Calculated properties

When a 2D sheet of W2ReS4Se2 (space group Cm) (2 ML) is calculated with rVV10, the DOS near E_F (about ±0.2 eV) is 0.564 states/eV per atom.
We ran HSE06 on the (110) surface of Ta2VW3 (space group P4/mmm) (4.5 Å film) and found that its workfunction is 4.77 eV.
When Al2SnSe (space group I-42d) is calculated with PET-OMAD-S+D3(BJ) (machine-learned potential), the bulk modulus B is 54 GPa.
When Zr2InS4 (space group P2/m) is calculated with r2SCAN, the DOS near E_F (about ±0.4 eV) is 0.344 states/eV per atom.
We ran PBEsol on a thin (100)-oriented layer of K2CaBr4 (thickness ≈ 12 Å, indices referred to the ordered cell, I substituted for the outermost Br) and found that its mean nearest-neighbor separation is 3.006 Å, its distance between the outermost atomic planes is 10.66 Å and its minimum distance d_min from a substitution site to any atom in the rest of the slab is 3.084 Å.
When FePt2Ni6 (space group C2/m) is calculated with SevenNet-0 (machine-learned potential) (remark: without LO-TO splitting), the maximum zone-center phonon frequency (no LO-TO splitting) is 252 cm^-1.
When the (100) surface of SrRuIrGa2 (space group I-4m2) (6.4 Å film) is calculated with MS1 (remark: doubtful: it includes the strain energy of another functional's geometry), the surface energy σ is 1.55 J/m2.
We ran PBEsol on MgZrNi2 (space group Amm2) and found that its formation energy from the elements is -0.26 eV/atom.
We ran r2SCAN on a Ni substitutional on Rh (next to 3 Cr and 9 Rh) in CrRh3 (space group P-6m2) (substitution level 1/27) and found that its DOS near E_F (about ±0.4 eV) is 1.082 states/eV per atom.
We ran HSE06 on In substituting for Cu (site 2 of 3) in γ-CuMoO4 (space group P-1) (1 in 6) (remark: doubtful: the cell isn't fully relaxed) and found that its substitutional energy is -0.85 eV.
We ran SCAN+rVV10 on a thin (100)-oriented layer of Ta4Cr (roughly 7 Å in thickness, a {210} face of the cubic parent, outermost tantalum substituted with vanadium) and found that its calculated energy gap is 0.00 eV.
When YAgSSe (space group P21) is calculated with LDA (remark: doubtful: it includes the strain energy of another functional's geometry), the formation energy from the elements is -1.32 eV/atom.
When Zr3Ta4C7 (space group Cm) is calculated with r2SCAN, the DOS near E_F (about ±0.4 eV) is 0.258 states/eV per atom.
When a S substitutional on Sb in Ba4SbBiO (space group I4mm) (substitution level 1/5) is calculated with r2SCAN (remark: doubtful), the substitutional energy is -0.57 eV.
We ran r2SCAN+SOC on the WRh3 (100) surface (space group Pmmn) (4.3-Å-thick slab) and found that its DOS near E_F (about ±0.2 eV) is 1.291 states/eV per atom.
When a neutral Fe vacancy (site 2 of 3) in Sc2HfFe9 (space group R-3m) (36-atom cell, from the pure elements) is calculated with PBEsol, the defect formation enthalpy ΔH_f is 1.91 eV.